DFT results

Crystal  Space group  System  Theory  Remark  Result
layered perovskite Sr2RuO4  I4/mmm  Cl_O center (next to 1 Ru), 1 in 20  HSE06  -  substitution energy 0.77 eV
Ag3ZnIn8(111) slab  Pm-3m  7.5 Å film  LDA  doubtful: it includes the strain energy of another functional's geometry  surface energy 0.69 J/m²
Ca2Cu3AlGe4  P-4m2  -  r2SCAN+rVV10  -  energy of formation -0.42 eV per atom
Ti5IrGa2  I4/mmm  -  MACE-MPA-0 (machine-learned potential)  -  energy of formation -0.49 eV per atom
T′-La4Ni3O8  -  Ru_Ni center (site 1 of 2), 1 in 6  OFR2  -  density of states within about 0.4 eV of the Fermi level 0.246 states/eV per atom; spin polarisation near the Fermi level -56.31 %; net spin moment of the cell 5.876 μB; largest spin moment on one atom 1.221 μB
ordered WS1.5Te0.5  C2/m  isolated sheet, 1 layer  r2SCAN+D3(BJ)  -  mean distance to the nearest neighbour 2.454 Å; height between the outermost atoms 3.496 Å; lattice constant a 3.260 Å; lattice constant b 5.608 Å
Mo3N2  C2/c  Mo_i (q = 0) center, 30-atom cell  HSE06  -  density of states within about 0.4 eV of the Fermi level 0.370 states/eV per atom
CrIr2Rh  I4/mmm  V_Cr (q = 0) center, 32-atom cell, from the pure elements  PBEsol  -  defect formation energy 2.62 eV